DFT results

r2SCAN predicts that Nd3OsO7 [Cmcm] has an elastic constant (C44) of 60.6 GPa, an elastic constant (C55) of 90.8 GPa and an elastic constant (C66) of 79.1 GPa.
r2SCAN predicts that monoclinic Na5PuO4 [C2/m, monoclinic] has a nearest neighbours (Pu–O) of 2.16 Å and a nearest neighbours (Na–O) of 2.30 Å.
r2SCAN predicts that monoclinic La3Co2Sn4 [C2/m, monoclinic] has a nearest neighbours (Co–Sn) of 2.61 Å, a nearest neighbours (La–Co) of 3.13 Å and a nearest neighbours (La–Sn) of 3.30 Å.
r2SCAN predicts that tetragonal Pt12GaSn3 [P4/mmm, tetragonal] has a states at the Fermi level of 0.35 per eV per atom.